First-principles data

1. anti-NiAs-type niobium mononitride: DFT (r2SCAN) formation energy -1.31 eV per atom; vs expt.: NbN (phase not stated): formation enthalpy = -236.4 kJ/mol (298.15 K)
2. intermetallic HfNi<sub>4</sub>Hg [F-43m]: hybrid DFT (HSE06) volume 13.2 Å³ per atom
3. AGS [P-4m2]: optPBE-vdW shear modulus (Hill average) 19.22 GPa, Young's modulus (Hill average) 52.03 GPa, elastic constant C11 95.97 GPa, elastic constant C12 26.64 GPa, elastic constant C13 50.36 GPa, elastic constant C33 89.53 GPa; vs expt.: AgGaS2 (I-42d): shear modulus = 19 GPa, Young's modulus = 52 GPa
4. CsBiTe2 [R3m]: RPA@r2SCAN formation energy -0.70 eV per atom
5. intermetallic SrInBi<sub>2</sub> [P4/mmm]: DFT (PBEsol) bulk modulus 43 GPa
6. intermetallic Ti<sub>2</sub>MgZnGa<sub>2</sub> [P-3m1], 2 + 2 superlattice: DFT (r2SCAN) formation energy -0.28 eV per atom
7. WNi2 [Cmcm]: MS-PBEl density of states within about 0.4 eV of the Fermi level 0.685 states/eV per atom
8. lithium silver gold antimonide (Li<sub>4</sub>AgAuSb<sub>2</sub>) [P-4m2], 1 + 1 superlattice: DFT (PBEsol) formation energy -0.51 eV per atom